Calculated properties

- orthorhombic LaCuSeS (Pmmn): DFT-r2SCAN D_calc 5.68 g/cm3, signed distance to the hull of all other phases (positive above) 74 meV per atom, cohesive energy 4.89 eV per atom